HSE06+D3(BJ) run on O vacancy with added 2 H near the interface of amorphous Al2O3 on SnO(001), SnO side of interface 1, d = 2.7 Å (remark: one site in one model; the passivant doesn't stay bonded at the defect; this method missed its lab check) finished: a_iso (119Sn, atom with the most spin, q = +1) = 653.7 MHz